DFT results

Co3 Fe2 Mn5 (space group P4/mmm); OFR2; computed band gap: 0.00 eV
Ag3 Sn1 Te4 (space group Pmn21); HSE06 hybrid DFT; computed band gap: 0.00 eV
Cr1 P1 Te3 (space group C2/m), (001) plane strained biaxially by +1%; DFT-LDA; net moment: 0.54 μB/atom
Cu2 Ti3 W1 (space group P4/mmm); WC; energy of formation: -0.07 eV/atom